Calculated properties

Compound & System & Functional & Remark & Franck–Condon relaxation energy in charge state +3 after a vertical transition from charge state +2 [eV] & Huang–Rhys factor S for relaxation in charge state +3 from the geometry of charge state +2 & Effective phonon energy ħΩ in charge state +3, along the +3/+2 configuration coordinate [meV] & Franck–Condon relaxation energy in charge state +2 after a vertical transition from charge state +3 [eV] & Huang–Rhys factor S for relaxation in charge state +2 from the geometry of charge state +3 & Effective phonon energy ħΩ in charge state +2, along the +3/+2 configuration coordinate [meV] \\
\hline
wurtzite gallium nitride & iridium at an interstitial site (Ir_i), total spin moment of 0 μB in the +3 charge state and 1 μB in the +2 charge state, with a metastable structure in the +2 charge state & HSE06 hybrid DFT & one charge is never the lowest (negative U); such values missed their lab check & 1.12 & 32 & 32 & 1.00 & 32 & 28 \\